First-principles data

| formula | symmetry | functional | result |
|---|---|---|---|
| Ba₃Ir₂O₉ | R-3c | r²SCAN | energy above hull 0.0 meV/atom; cohesive energy 5.19 eV/atom; density 7.65 g/cm³; formation energy with spin-orbit coupling -1.921 eV/atom |
| GdY15O24 | C2 | r2SCAN and HSE06 | elastic constant (C44) 74.6 GPa; elastic constant (C55) 54.7 GPa; elastic constant (C66) 73.1 GPa; elastic constant (C15) -0.1 GPa; elastic constant (C25) -0.1 GPa; elastic constant (C35) 0.0 GPa |
| Ba₂Pt₃O₈ | C2/m | HSE06 | electronic permittivity 4.77; refractive index 2.18; birefringence 0.405; reflectance below the gap 0.138; electronic polarisability 26.5 Å³ per formula unit |
| CaTi₂O₂(PO₄)₂ | Fdd2 | r²SCAN | electronic permittivity 3.84; ionic permittivity 18.5; refractive index 1.96; birefringence 0.210; reflectance below the gap 0.105; electronic polarisability 19.8 Å³ per formula unit |